Computed values

According to r2SCAN+rVV10, CF₂ on unpassivated Si(111) (2×2) with adatoms and rest atoms (coverage 0.65 per nm², intact) (remark: this method missed its lab check; the gap nearly closes, so it's sensitive to the cell and method; at best metastable, as a reacted form is lower in r2SCAN+rVV10) has a ΔE_ads (negative means binding) of -1.94 eV.
At the rev-vdW-DF2 level, Co/Si-terminated CoSi₂(110) with adsorbed CH₃NCH₂ (remark: this method missed its lab check) shows a binding energy to the surface (negative if bound) of -1.89 eV and a formation energy (gas-phase references: CH₄, NH₃, H₂) of 1.21 eV.